Computed values

* Co<sub>2</sub>F<sub>7</sub> (#15): r2SCAN+U (remark: the magnetic order is undecided) largest site-resolved magnetic moment 3.22 Bohr magnetons, magnetization 0.11 T, energy of the lowest non-ferromagnetic order relative to the ferromagnetic state -35.4 meV per magnetic atom